First-principles data

With GGA-PBEsol, we obtain for MnFePdSi (space group F-43m) a density of states N(E) averaged over approximately EF ± 0.2 eV of 0.415 states/eV per atom, a ⟨vF⟩ of 4.203 10⁵ m/s, a spin polarisation in the vicinity of the Fermi level of 56.90 %, a shear modulus (VRH average) of 70.68 GPa, a Young's modulus (Voigt–Reuss–Hill average) of 190.8 GPa and a c11 of 269.1 GPa.
Calculations on a neutral Ga vacancy in GaAlN2 (space group P3m1) (36-atom cell) with GGA-PBEsol yield a mean radial shift ⟨Δr⟩ of the defect's first neighbours (negative if inward) of 0.157 Å and a maximum host-atom displacement of 0.175 Å.
With DFT-LDA, we obtain for the (111) surface of NiSi2 (space group Fm-3m) (18.7 Å film) a workfunction of 4.62 eV. In the lab, NiSi2 (Fm-3m) shows a work function of 5.03 eV.
Calculations on the neutral lithium interstitial (Li_i) in ordered Si1.5Ge0.5C (space group P2_1) (24-site supercell) with r2SCAN meta-GGA yield a density of states N(E) averaged over approximately EF ± 0.4 eV of 0.172 states/eV per atom.
Calculations on Hf2TiNbN4 (space group P2/m) with GGA-PBE yield a density of states N(E) averaged over approximately EF ± 0.4 eV of 0.388 states/eV per atom.
Calculations on the (010) surface of HfTiGe2 (space group P21/m) (7.6 Å film) with PET-OMAD-S (machine-learned potential) yield a specific surface energy of 1.66 J/m^2.
Calculations on a freestanding sheet of ordered SnSe0.25S1.75 with GGA-PBE (remark: doubtful: it includes the strain energy of another functional's geometry) yield an E_form of -0.35 eV per atom.
Calculations on ferroelectric orthorhombic HfO2(100) surface (t_film = 5.2 Å) with GGA-PBEsol yield an electron affinity (EA) of 3.38 eV. In experiments on HfO2 (phase not stated), the electron affinity is 2.5 eV.
With GGA-PBEsol, we obtain for O substituting for C in Mo3CP2 (space group R32) (1 in 4) a lattice parameter a of 5.398 Å, a c-axis lattice parameter of 9.200 Å, an avg. dopant–NN distance (6 neighbors) of 2.370 Å and a volume change per atom of 0.509 %.
Calculations on ordered Ta0.5Nb0.5N (space group Pmm2) with optB88-vdW yield a density of states N(E) averaged over approximately EF ± 0.4 eV of 0.093 states/eV per atom.
Calculations on Ba2SbVO6 (space group Pm) with GGA-PBEsol yield a magnetic moment per atom of 0.07 Bohr magnetons per atom.
Calculations on Zr(001) surface (space group Fm-3m) (t_film = 11.2 Å) with MEAM (force field) yield a specific surface energy of 2.54 J/m^2. When Zr (α (hcp), P63/mmc) is measured, the mean surface energy is 1.9 J/m².
With GGA-PBE, we obtain for orthorhombic NiGe(100) surface (t_film = 8.1 Å) a density of states N(E) averaged over approximately EF ± 0.2 eV of 0.544 states/eV per atom.
Calculations on NaLiSi4N6 (space group Cm) with rSCAN (remark: doubtful: it includes the strain energy of another functional's geometry) yield an E_form of -1.22 eV per atom.
Calculations on a neutral vacant sulfur site (Va_S) (next to 3 Ti) in TiSnS4 (space group P-3m1) (24-site supercell) with r2SCANh yield a calculated largest energy gap near the Fermi level of 0.468 eV, a calculated energy of the lowest unoccupied state relative to the highest occupied state of 0.000 eV, a net spin magnetic moment per cell of 2 μ_B and a highest spin moment of any atom of 0.589 μ_B.
Calculations on a freestanding sheet of HfTiS2Se2 (space group Pm) (2-layer) with PBE+D3(BJ) yield an average nearest-neighbour interatomic distance of 2.496 Å, a distance between the outermost atomic planes of 9.086 Å and a mean layer spacing of 5.894 Å.